Within r²SCAN+rVV10, the reaction Cl* + Ge2H6 → H* + GeH2(GeH3)Cl on Si(100)-(2×1):Cl with one Cl per dimer atom (1.18 nm² cell) is found to have a newly formed H-Si bond length in the product of 1.49 Å.